DFT results

## rhombohedral Zr$_{3}$O(0001)/fcc Cu(111) junction, fit 3
r²SCAN+rVV10 results
W$_{sep}$: 3.95 J/m2
minimum atom–atom distance between film and substrate: 2.58 Å
contact potential difference Φ(Zr$_{3}$O) − Φ(Cu): -0.473 eV